DFT results

With LAK on r2SCAN geometries, we obtain for an O atom (bonded to 1 In, 2 Ga and 1 Zn at 1.83 to 2.28 Å) in a-InGaZnO4 (cooling rate 3 K/ps) (non-defective cell, melt-quench realization 5) (remark: such values missed their lab check; a learned potential made the glass) a ¹⁷O quadrupole coupling C_Q (eQV_zz/h) of -3.67 MHz.
With DFT-r2SCAN, we obtain for an O atom (bonded to 3 In; 3.67 Å from the defect) at interstitial H (charge -1; as a hydroxyl; nearest metals In at 2.5 Å, In at 2.5 Å, In at 2.8 Å, In at 3.0 Å and In at 3.1 Å) in a-In-Ga-O (cation ratio In:Ga = 3:1) (remark: such values missed their lab check; a learned potential made the glass; it may ionize in a larger cell; metals trap two of the electrons, and in HSE06 such forms are almost never as stable as charge +1; includes a lasting rearrangement of the glass) a ¹⁷O quadrupole coupling C_Q (eQV_zz/h) of 4.90 MHz and an electric-field-gradient (EFG) asymmetry η of 0.47.
With LAK on r2SCAN geometries, we obtain for an O atom (bonded to 2 In and 3 Zn; 3.24 Å from the defect) at interstitial H (charge +1; as a hydroxyl; nearest metals Zn at 2.4 Å, Zn at 2.5 Å, In at 2.6 Å, In at 2.7 Å and In at 2.9 Å) in amorphous In-Zn oxide (In:Zn = 2:1) (remark: such values missed their lab check; a learned potential made the glass) a ¹⁷O quadrupole coupling C_Q (eQV_zz/h) of -1.25 MHz.
With LAK on r2SCAN geometries, we obtain for an O atom (bonded to 1 In, 2 Ga and 1 Zn; 3.10 Å from the defect) at an O vacancy (charge 0; the missing O was bonded to 2 In and 1 Ga; nearest metals In at 1.5 Å, In at 1.6 Å, Ga at 2.9 Å, Ga at 3.1 Å and In at 3.4 Å) in a-In–Ga–Zn–O with cation ratio In:Ga:Zn = 3:1:2 (remark: such values missed their lab check; a learned potential made the glass; it may ionize in a larger cell; includes a lasting rearrangement of the glass; the sign means little, as η is near 1) a ¹⁷O quadrupole coupling C_Q (eQV_zz/h) of 3.98 MHz.
Calculations on an O atom (bonded to 1 In and 2 Ga at 1.83 to 2.11 Å) in amorphous In-Ga oxide (In:Ga = 1:1) (defect-free, quenched sample 1) with LAK on r2SCAN geometries (remark: such values missed their lab check; a learned potential made the glass) yield a ¹⁷O quadrupole coupling C_Q (eQV_zz/h) of 5.38 MHz.
With r2SCAN with semicore states, we obtain for an O atom (bonded to 2 Ga and 1 Zn at 1.84 to 2.06 Å) in a-Ga-Zn-O (cation ratio Ga:Zn = 1:1) (non-defective cell, melt-quench realization 1) (remark: such values missed their lab check; a learned potential made the glass) a ¹⁷O quadrupole coupling C_Q (eQV_zz/h) of 5.68 MHz.
With LAK on r2SCAN geometries, we obtain for an O atom (bonded to 1 In, 1 Ga and 2 Zn at 1.97 to 2.15 Å) in amorphous In-Ga-Zn oxide (In:Ga:Zn = 4:2:3) (defect-free, quenched sample 2) (remark: such values missed their lab check; a learned potential made the glass) a ¹⁷O quadrupole coupling C_Q (eQV_zz/h) of 3.74 MHz.
Calculations on an O atom (neighbours In at 2.03 Å (which has 5 O), In at 2.21 Å (5 O), In at 2.29 Å (6 O), In at 2.29 Å (6 O); 2.66 Å from the defect) at an O vacancy holding one H (charge +1; as H on metal; the missing O was bonded to 4 In; nearest metals In at 1.9 Å, In at 2.2 Å, In at 2.3 Å, In at 2.5 Å and In at 3.7 Å) in amorphous In2O3 with HSE06 on r2SCAN geometries (remark: such values missed their lab check; a learned potential made the glass) yield a ¹⁷O quadrupole coupling C_Q (eQV_zz/h) of 3.24 MHz and an electric-field-gradient (EFG) asymmetry η of 0.47.